Within HSE06 on r2SCAN geometries, an O atom (bonded to 4 In at 2.03 to 2.21 Å) in non-crystalline In2O3 (defect-free, melt-quenched sample 1) (remark: such values missed their lab check; a learned potential made the glass) is found to have a nuclear quadrupole coupling constant C_Q of ¹⁷O of -2.60 MHz. The reaction O-Si(nPr)(OMe)2* + H2O + H2O → O-Si(nPr)(OH)(OMe)* + MeOH + H2O (co-reactant's ligand exchange; following O-H* + Si(nPr)(OMe)3 → O-Si(nPr)(OMe)2* + MeOH; the grafted Si is bonded to one O of the surface) on α-cristobalite SiO2(101) surface with a single-silanol density of 4.9 nm⁻² (1.63 nm² simulation cell) was studied in ωB97M-V//r2SCAN+rVV10 with a CCSD(T) cluster correction (remark: r2SCAN+rVV10 missed its lab check on barriers), where its activation energy from the adsorbed state equals 1.37 eV, its apparent barrier referenced to separated reactants equals 0.26 eV, its energy barrier of the reverse surface reaction, from adsorbed products equals 1.15 eV and its overall activation energy, largest rise from any state to a later one, with desorption included equals 1.42 eV. Within rev-vdW-DF2, Si-terminated TaSi2(10-12) with one Ta atom 4.2 Å below the surface replaced by Ge is found to have a Δz of Ge from the topmost clean-surface atoms (positive outward) of -3.84 Å, a distance of Ge from the ideal lattice position of 0.65 Å, a shortest Ge–Si distance of 2.52 Å, a shortest Ge–Ta distance of 2.75 Å, a Ge Bader charge of -0.15 e and a largest atomic displacement in the host lattice of 0.40 Å. Within rev-vdW-DF2//r2SCAN+rVV10, the reaction Ge2H6 → Ge2H5* + H* (with the H going to the surface's N or O, opening one of the surface's Si-N bonds) on amorphous Si2N2O functionalized with NH2 at 1.7/nm², OH at 3.4/nm² and NH at 3.4/nm² (1.18 nm² periodic slab model) (remark: r2SCAN+rVV10 missed its lab check on barriers; an unconfirmed saddle; its edge-sharing tetrahedra may be unusually reactive; one patch of a glass that a learned potential made; the saddle may be that of another motion; the slab has a lower form) is found to have an activation barrier from the adsorbed state of 1.52 eV and a transition-state energy referenced to the reactants at infinite separation of 1.12 eV. A C atom (in C3H7Cl2Si; bonded to 2 H and 2 C) of reacted Si(nPr)Cl3 (split into C3H7Cl2Si (on Ru) and Cl (on Ru)) on bare Ru(0001) slab (adsorption density 0.99 nm⁻²) was studied in PBEsol ΔSCF on r2SCAN+rVV10 geometries (remark: its lab check passed, but had no case like this; other products may be lower), where its C 1s BE (vs. EF, one-point calibration to experiment) equals 284.49 eV. Within ωB97X-D3(BJ), the reactant complex of the gas-phase addition MoO2F2 + N2H4 → MoO(NH2NH)(OH)F2 (singlet) is found to have a ΔS with respect to the free reactants at 298 K and 1 bar of -164.0 J/(mol K) and a sum of Hirshfeld atomic charges Σq over the fragment from reactant 1 of -0.28 e. Within r2SCAN-D4/SMD//B3LYP-D4, the aqueous cleavage of the Y-O bond of Y(OH)F(H2O)-OY(OH)2(H2O) (a cluster model of Y2O3) by OH⁻ (3 further explicit waters, etchant at 1 mol/L, hydrolysis) (remark: this method missed its lab check; the metal has fewer neighbors than in many solids, so may react far more easily than its film; the metal may hold too few waters; ωB97M-V's barriers on metals are below measured ones; forms with a further bridge, which can be much lower, were left out) is found to have a Gibbs free energy of activation ΔG‡ at 25 °C for the greatest climb from the reactants or any previously reached minimum of 34.3 kJ mol⁻¹ and a log10 of the pseudo-first-order Eyring rate constant per bond in s⁻¹ at 25 °C and 1 mol/L etchant of 6.8. Within r2SCAN with HSE06 band edges, K on Zn's site in ZnInGaO4 in R3m (in the growth that favours it most, with chemical potentials relative to the elements of -2.23 eV for K and -2.18 eV for Zn) (remark: not checked against measurements) is found to have a defect formation energy at the valence band maximum (q = +1) of 3.89 eV, a defect formation energy at the valence band maximum (q = -1) of 4.56 eV and a formation energy for EF in the middle of the band gap of 3.04 eV. diffusion of the Si vacancy along the coincidence interface of Si-terminated CoSi2(111) with two sheets of graphene (near-coincidence match of 3:7 surface cells, in-plane rotation 10.9°, misfit accommodated by straining graphene 0.1% and 0.1%) was studied in RPBE+D4 (remark: the same calculation in r2SCAN missed its lab check; an idealized interface; its dispersion energy is unsure), where its defect formation energy at the boundary minus that of the same defect in bulk CoSi2 equals -1.10 eV. Within r2SCAN-D4//ωB97X-D3(BJ), the gas-phase addition OsO4 + HCl → OsO3(OH)Cl (remark: not checked against measurements) is found to have an enthalpy of reaction at 298 K of 48.6 kJ mol⁻¹. Within r2SCAN-D4/SMD//B3LYP-D4 with no outer waters, the aqueous half-reaction [WO(OH)3(H2O)2] + H⁺ + e⁻ ⇌ [W(OH)4(H2O)2] (remark: the same calculation in ωB97M-V/SMD missed its lab check; the method's mean absolute error on like measurements is 0.26 V) is found to have a standard reduction potential vs. SHE of -1.12 V. Within DD-RSH-CAM, a substitutional Zn impurity at the Zr site (Zn_Zr) in PZT 50/50 (Pb2ZrTiO6) in R3m, no. 160 (remark: a further charge may be stable) is found to have an upper limit of the stable charge-state range of 0.00 e and a q_min (lowest stable charge state) of -2 e.